Simulation summary

formula	symmetry	system	theory	remark	result
4-layer GaS in the AbbA-BaaB-AbbA-BaaB stacking order	-	stacking notation starts at the bottom, capitals mark anions	rev-vdW-DF2	not checked against measurements; this method probably binds layers somewhat too strongly	Eb per interface 15.78 meV Å⁻²
cubic Al4Sb3As	P-43m, no. 215	point defect Ta_{Al}, ordered alloy	r²SCAN+rVV10	the spin is unsure	number of unpaired electrons in the +2 charge state 0.0; number of unpaired electrons in the +1 charge state 1; number of unpaired electrons in the 0 charge state 2; Ta site-projected magnetic moment inside the PAW augmentation sphere, defect charge +1 0.70 μ_B; Ta site-projected magnetic moment inside the PAW augmentation sphere, defect charge 0 1.25 μ_B
Ir(111) with no preadsorbed species	-	band of the Hf-N stretch of N bonded to two C, Hf and Ir (mixed with the skeletal bend at N bonded to two C, Hf and Ir; one mode per cell) at the reacting site after the step Hf(NMe2)4 → Hf(NMe2)3* + NMe2*, cell area 1.0 nm²	rev-vdW-DF2	the product may have lower forms	d_avg of the bonds involved in the stretching mode 2.136 angstrom
MoO2Cl2* → MoO2Cl* + Cl* step on Si-terminated t-MoSi2(112) at a N(CH3)2 precoverage of 4.0 nm⁻²	-	surface cell area 1.24 nm²	RPBE//rev-vdW-DF2	the saddle has no imaginary mode on a rigid slab; the surface itself rearranges	change in transition-state energy from the clean surface, with both energies relative to the gas 1.28 eV